- B2CuO6Si (R-3, no. 148): PBEsol net magnetization 0.10 Bohr magnetons per atom
- manganese molybdenum oxide (MnMoO4) (P4/nbm, no. 125), using the CaMoO4 cell parameters: r²SCAN net magnetization 0.83 Bohr magnetons per atom